Computed values

When an orthorhombic GeSiO4(110) slab [No. 20] (d_slab = 15.0 Å) is calculated with r2SCAN meta-GGA, the E_surf is 1.12 J/m².
We ran DFT-LDA on a Te_Br center in monoclinic Ru2PS2Br [No. 4] (1 out of 4) and found that its a-axis length is 5.726 Å, its length of lattice vector b is 5.699 Å, its c-axis length is 5.757 Å, its average nearest-neighbor distance at the 4-coordinate dopant site is 2.515 Å and its change in average atomic volume is 1.054 %.
When an atomically thin sheet of monoclinic Sn2S3Se [No. 8] (2 ML) is calculated with rev-vdW-DF2 (remark: doubtful), the E_vac − E_VBM is 6.30 eV.
We ran DFT (PBE) on a V_In⁰ center (next to 3 P and 1 Sb) in trigonal In3Al3P2Sb4 [No. 156] (36-site supercell) (remark: doubtful) and found that its total spin moment per cell is 0.348 μ_B and its largest on-site spin moment is 0.030 μ_B.
We ran DFT-LDA on orthorhombic tin monoxide [No. 31] (remark: doubtful: it includes the strain energy of another functional's geometry) and found that its ΔH_f is -1.39 eV per atom. In the lab, SnO (P4/nmm) shows a formation enthalpy of -68.4 kcal/mol (single crystal, 298 K).
We ran PBEsol+U on an ilmenite nickel titanate(0001) slab (d_slab = 13.8 Å) and found that its largest on-site spin moment is 1.716 μ_B.
We ran r2SCAN+rVV10 on an Y_Zr center in tetragonal HZO [No. 119] (x_Y = 11.1%) and found that its theoretical energy separation between the highest filled and lowest empty states is 0.000 eV.
We ran DFT (PBEsol) on a Pb_Bi center in hexagonal Ni2AsBi [No. 187] (1 out of 8) and found that its a-axis length is 3.796 Å, its c-axis length is 5.244 Å, its average nearest-neighbor distance at the 6-coordinate dopant site is 2.623 Å and its change in average atomic volume is -0.288 %.